Crystal, Space group, Theory, Remark, Result, observed
ilmenite TiNiO3, R-3, r²SCAN+rVV10, with HSE06's ε∞, maximum phonon frequency at Γ with the non-analytical term correction 804 cm-1, -
AlNb4C3 MAX phase, -, HSE06+D3, -, lattice constant a 3.094 Å; unit-cell parameter c 23.790 Å, "a = 3.12, c = 24.12 Å (MAX phase)"